DFT results

Compound	Space group	System	Method	Result
Mn6Sn6Zr	No. 191	indium incorporated on the tin sublattice (In_Sn) (site 2 of 3), site fraction 1/18	PBEsol	substitution energy 0.4 eV
Pt7Rh4Ru	No. 164	-	WC+SOC	density of states within about 0.4 eV of the Fermi level 1.456 states/eV per atom